Simulation summary

c-boron phosphide, Mo_B, neutral charge state with 1 unpaired electron by DFT (r2SCAN) (remark: rough, as its electronic state depends on the k-points) => on-site force constant of Mo (softest direction) 25.1 eV/Å², on-site force constant of Mo (intermediate direction) 26.1 eV/Å², on-site force constant of Mo (stiffest direction) 26.3 eV/Å²
wurtzite AlN in P63mc, Mo on Al's site, charge -1, 4 unpaired electrons by DFT (r2SCAN) (remark: rough, as an atom is too loosely held to be harmonic) => on-site force constant of Mo (softest direction) 6.7 eV/Å², on-site force constant of Mo (intermediate direction) 14.4 eV/Å², on-site force constant of Mo (stiffest direction) 20.8 eV/Å²